Calculated properties

Compound & Space group & Case & Method & Remark & Result \\
\hline
Y3PdAl3Ge2 & P-62m & - & DFT-LDA & - & DOS near EF (about ±0.2 eV) 0.436 states/eV per atom \\
SrAg2GaSi & I4mm & - & vdW-DF-cx & - & DOS near EF (about ±0.2 eV) 0.379 states/eV per atom \\
Rh2AgZn3 & Cmmm, No. 65 & - & BEEF-vdW & - & DOS near EF (about ±0.2 eV) 0.181 states/eV per atom \\
InAl3N3As & Pm, No. 6 & under 8 GPa & AM05 & - & DOS near EF (about ±0.2 eV) 0.062 states/eV per atom \\
LaNi2Ga2 & I4/mmm, No. 139 & - & WC & - & DOS near EF (about ±0.2 eV) 0.874 states/eV per atom \\
ZrPtCoAl & F-43m & - & PBEsol+SOC & not the ground state & DOS near EF (about ±0.2 eV) 0.770 states/eV per atom; maximum local spin moment 1.244 μ_B; maximum on-site orbital magnetic moment (absolute value) 0.046 μ_B \\
CaAgZn2 & R3m, No. 160 & - & r2SCAN+SOC & - & DOS near EF (about ±0.2 eV) 0.444 states/eV per atom; ⟨vF⟩ 7.743 10⁵ m/s \\
Mg3ZrAu4 & Im-3m & - & DFT-LDA & - & DOS near EF (about ±0.2 eV) 0.633 states/eV per atom \\
MoSi2-type Cr2Al & - & +1.6% (110) biaxial strain, out-of-plane dimension fixed & HISS & - & DOS near EF (about ±0.2 eV) 0.384 states/eV per atom; ⟨vF⟩ 5.511 10⁵ m/s; E_strained − E_unstrained 9.386 meV per atom; avg. in-plane stress (+ = tension) 7.412 GPa \\
V5Pb & Cmmm, No. 65 & - & HSE06 hybrid DFT & - & DOS near EF (about ±0.2 eV) 0.552 states/eV per atom \\
Pb4Sb2O & I4/mmm & - & PBEsol+SOC & - & DOS near EF (about ±0.2 eV) 0.189 states/eV per atom \\
MoCo2 & Immm, No. 71 & under biaxial strain of +1% in the (001) plane & r2SCAN+rVV10 & - & DOS near EF (about ±0.2 eV) 0.799 states/eV per atom; ⟨vF⟩ 3.527 10⁵ m/s; spin polarization near EF -36.82 %; maximum local spin moment 1.445 μ_B \\
B19 VPt & - & - & DFT-LDA & - & DOS near EF (about ±0.2 eV) 0.989 states/eV per atom; ⟨vF⟩ 3.136 10⁵ m/s \\
TaNi6Sn & P4/mmm, No. 123 & - & HISS & - & DOS near EF (about ±0.2 eV) 0.400 states/eV per atom \\
TiCu2 & P6/mmm & - & GGA-PBEsol & - & DOS near EF (about ±0.2 eV) 0.701 states/eV per atom; ⟨vF⟩ 4.083 10⁵ m/s; modulus of rigidity (Hill average) 65.28 GPa; E_VRH 171.6 GPa; C11 280.8 GPa; C12 120.6 GPa \\
HgCu4 & I4/m, No. 87 & under uniaxial strain of +1% in the [110] direction & r2SCAN+SOC & - & DOS near EF (about ±0.2 eV) 0.275 states/eV per atom \\
CrGe & P213, No. 198 & +1.5% (001) biaxial strain, out-of-plane dimension fixed & rev-vdW-DF2 & - & DOS near EF (about ±0.2 eV) 1.022 states/eV per atom; spin polarization near EF 39.89 %; maximum local spin moment 1.087 μ_B \\
MoNiAl2 & P4/mmm, No. 123 & - & MS2 & - & DOS near EF (about ±0.2 eV) 0.361 states/eV per atom; ⟨vF⟩ 3.515 10⁵ m/s \\
MnCo5Ni2 & I4/mmm & on the lattice of MnCo5Pt2 & HSE06 hybrid DFT & - & DOS near EF (about ±0.2 eV) 0.376 states/eV per atom; spin polarization near EF -34.79 %; maximum local spin moment 4.079 μ_B \\
Ag3Au3O4 & R-3m, No. 166 & - & HSE06 hybrid DFT & - & DOS near EF (about ±0.2 eV) 0.471 states/eV per atom \\
Sr2PdCu & R3m & -3% biaxial strain in the (11-20) plane, other dimensions held & r2SCAN+SOC & - & DOS near EF (about ±0.2 eV) 0.635 states/eV per atom; ⟨vF⟩ 4.872 10⁵ m/s; E_strained − E_unstrained 11.38 meV per atom; avg. in-plane stress (+ = tension) -2.020 GPa \\
TiZrGe & P4/nmm & - & HSE12 & doubtful: the average over energy may be far from the value at the Fermi level itself, and can even change the other way & DOS near EF (about ±0.2 eV) 0.530 states/eV per atom \\
BaPdSn2 & R-3m, No. 166 & - & GAM & - & DOS near EF (about ±0.2 eV) 0.359 states/eV per atom; ⟨vF⟩ 5.620 10⁵ m/s \\
Ta2VSi2 & P4/mbm & - & r2SCAN meta-GGA & - & DOS near EF (about ±0.2 eV) 0.633 states/eV per atom \\
ZrTiBSe & P-6m2 & - & HISS & - & DOS near EF (about ±0.2 eV) 0.375 states/eV per atom \\
CaCdSi & P63/mmc & - & r2SCAN meta-GGA & - & DOS near EF (about ±0.2 eV) 0.117 states/eV per atom \\
SrLaZn2Ga2 & P-3m1, No. 164 & - & HSE06 hybrid DFT & - & DOS near EF (about ±0.2 eV) 0.422 states/eV per atom \\
HfZrAuZn & P4mm & - & HSE06 hybrid DFT & - & DOS near EF (about ±0.2 eV) 0.687 states/eV per atom; ⟨vF⟩ 2.864 10⁵ m/s \\
CuAuIn4 & P4/mmm, No. 123 & - & optB88-vdW & - & DOS near EF (about ±0.2 eV) 0.382 states/eV per atom \\
Ta4CuAu2 & Cmmm, No. 65 & constrained to the Ta4CuNi2 lattice & GGA-PBEsol & - & DOS near EF (about ±0.2 eV) 0.622 states/eV per atom \\
ZrMoS4 & R3m, No. 160 & - & r2SCAN+D3(BJ) & - & DOS near EF (about ±0.2 eV) 0.306 states/eV per atom \\
CuAl2 & Cmcm, No. 63 & - & HSE12s & - & DOS near EF (about ±0.2 eV) 0.295 states/eV per atom \\